Simulation summary

1. PbSi$_3$C$_2$Ge$_2$ [No. 156], under an applied pressure of 4 GPa: MS2 electronic DOS in a window of about ±0.2 eV centered on the Fermi energy 0.202 states/eV per atom
2. TiBi<sub>2</sub>AlO<sub>6</sub> [R-3, #148], +1.2% biaxial strain in the (0001) plane: LDA electronic DOS in a window of about ±0.2 eV centered on the Fermi energy 0.282 states/eV per atom
3. AgMo$_2$KC$_2$ [No. 187], ε_[0001] = +1.5%, uniaxial: RPBE electronic DOS in a window of about ±0.2 eV centered on the Fermi energy 0.682 states/eV per atom, E(ε) − E(0) 1.815 meV per atom, σ$_{uniaxial}$ (tensile > 0) 2.166 GPa
4. ordered InAs$_{0.2}$Sb$_{0.8}$ [No. 123]: LAK (remark: doubtful) electronic DOS in a window of about ±0.2 eV centered on the Fermi energy 0.444 states/eV per atom
5. HfTiN2 [P4/mmm], -0.8% uniaxial strain along [110]: PBE electronic DOS in a window of about ±0.2 eV centered on the Fermi energy 0.406 states/eV per atom, mean Fermi speed 7.410 10⁵ m/s, E(ε) − E(0) 1.216 meV per atom, σ$_{uniaxial}$ (tensile > 0) -4.604 GPa
6. cubic VSrO$_3$, -1% equibiaxial strain in (110): PBE electronic DOS in a window of about ±0.2 eV centered on the Fermi energy 0.337 states/eV per atom, E(ε) − E(0) 2.857 meV per atom, ⟨σ$_∥$⟩ (tension positive) -3.755 GPa
7. InCuKS$_3$ [No. 44]: revPBE+D3(BJ) electronic DOS in a window of about ±0.2 eV centered on the Fermi energy 0.374 states/eV per atom
8. CoMn$_6$Mo [No. 187]: vdW-DF-cx electronic DOS in a window of about ±0.2 eV centered on the Fermi energy 1.338 states/eV per atom